DFT results

Al₃InN₄ in No. 38, ordered variant in Ima2 by PBE → energy relative to the P-43m order 22.43 meV/atom
ZnCd₃S₄ in No. 38, ordered variant in Ima2 by PBE → energy relative to the P-43m order 8.364 meV/atom
GaB₃P₄ in No. 215, ordered variant in P4̄2m by PBEsol → energy relative to the P-43m order 0.000 meV/atom
Sn₃SiC₄ in No. 38, ordered variant in Imm2 by PBEsol (remark: doubtful: it includes the strain energy of another functional's geometry) → energy relative to the P-43m order 33.23 meV/atom
Au₄Al₅Ga₃ in No. 111, ordered P4̄2m structure with 42% unlike-atom pairs by MACE-MPA-0 (machine-learned potential) → energy relative to the P-43m order -6.607 meV/atom